First-principles data

[HSE] LaMn₂SiN in Cmcm, no. 63: onset of strong absorption (10 per μm) = 1.294 eV, reflectance at 589 nm = 52.69 %, refractive index at 589 nm = 4.028, extinction coefficient at 589 nm = 2.962, refractive index at 193 nm = 1.917, extinction coefficient at 193 nm = 1.928
[r²SCAN] LiAgCrO₄ in I4̄, no. 82: onset of strong absorption (10 per μm) = 1.937 eV, reflectance at 589 nm = 29.17 %, refractive index at 589 nm = 3.054, extinction coefficient at 589 nm = 0.901, refractive index at 193 nm = 1.799, extinction coefficient at 193 nm = 0.980